formula & symmetry & case & experiment & theory & calculated band gap [eV] \\
\hline
LaZn4In intermetallic & Cmmm & on the lattice of LaCu4In & - & PBEsol+D3(BJ) & 0.00 \\
AgGaSe2O8 & C2/m & -3% biaxial strain in the (001) plane, other dimensions held & - & LDA & 1.31 \\
strontium aluminum carbide SrAl2C2 & P-3m1 & +2.4% biaxial strain in the (0001) plane, other dimensions held & - & LDA (VWN)+SOC & 0.38 \\
HgBe3S3Se & R3m & +2% uniaxial strain along [11-20] & - & vdW-DF2 & 0.86 \\
strontium hafnium oxide SrHfO3 & Cmcm & +1% biaxial strain in the (001) plane & unstrained SrHfO3 (cubic perovskite, Pm-3m): band gap 6.1 eV & TPSSh & 5.01 \\
AlGa2PO7 & Cm & - & - & BLYP & 4.18 \\
CaZnAgIn intermetallic & F-43m & - & - & HSE & 0.00 \\
rock-salt NaF & Fm-3m & - & band gap 11.6 eV (NaCl structure) & GW (G0W0 from PBE) & 10.57 \\